First-principles data

hybrid DFT (HSE06) run on Ba2AlTaO6 (P4/mmm) finished: calculated energy band gap = 2.21 eV
HSE12s run on AlIn₂NSb₂ (P3m1, No. 156), external pressure of 4 GPa finished: calculated energy band gap = 0.00 eV
DFT (r2SCAN) run on ZrScN (P6̄m2, No. 187) finished: ΔH_f = -1.39 eV/atom
hybrid DFT (HSE06) run on Zn₃Cd₄S₆Se (R3m, No. 160) finished: calculated energy band gap = 1.72 eV
HSE06+D3 run on α-oxygen (C2/m, No. 12), external pressure of 6 GPa finished: calculated energy band gap = 3.19 eV
DFT (r2SCAN) run on Cd4Zn2Se2Te3S (P1), +2% biaxial strain in the (100) plane finished: elastic strain energy = 6.447 meV per atom, average of the two in-plane principal stresses (tension taken as positive) = 1.738 GPa
rVV10 run on YIn2SbTe6 (Pm), on the lattice of BiIn2SbTe6 finished: frequency of the lowest Γ-point optical mode (negative values denote imaginary frequencies) = 20.84 cm-1
hybrid DFT (HSE06) run on dicopper tin trisulfide (Imm2, No. 44), external pressure of 3 GPa (remark: doubtful) finished: calculated energy band gap = 0.67 eV
DFT-PBEsol run on Al₅PSb₄ (Imm2, No. 44) (remark: without LO-TO splitting) finished: highest optical phonon frequency at Γ = 403 cm-1
optB86b-vdW run on Ta5NbC2N4 (Amm2) (remark: doubtful: it includes the strain energy of another functional's geometry) finished: ΔH_f = -1.03 eV/atom
DFT-PBEsol run on AlGa₃PSb₃ (Cm, No. 8), -1% (010) biaxial strain (remark: doubtful: the gap is so narrow that the bands may be crossed or inverted) finished: calculated E_g^dir = 0.117 eV
MACE-MPA-0 (machine-learned potential) run on AlGa₄YN₆ (P3m1, No. 156) finished: ΔH_f = -0.72 eV/atom